a free-standing (101) film of 4 cation layers cut from tetragonal (P42/nmc) Hf0.5Zr0.5O2, indexed on a 3.6 × 3.6 × 5.2 Å cell, Hf and Zr in alternate planes, bare by HSE06 on r2SCAN+rVV10 geometries (remark: not checked against measurements; the k-mesh can miss a band edge) => ionization energy of the surface with the higher vacuum level 7.83 eV, ionization potential (IP) at the face with the lower vacuum level 7.82 eV, χ (face with higher E_vac) 2.30 eV, depth of the conduction band minimum below the lower of the two surface vacuum levels 2.30 eV, calculated E_gap (counting any surface states) 5.53 eV
slab model of the orthorhombic Pbcn HfO₂ (001) surface (free-standing, 6 cation layers), planes indexed using lattice constants 4.9, 5.7, 5.2 Å, after adsorption of 1 H₂O on each face of the 28 Å² cell by HSE06 on r2SCAN+rVV10 geometries (remark: not checked against measurements; sensitive to the arrangement of H; the k-mesh can miss a band edge) => mean IE of the two faces 7.26 eV, mean of the top- and bottom-surface EAs 1.29 eV, calculated E_gap (counting any surface states) 5.97 eV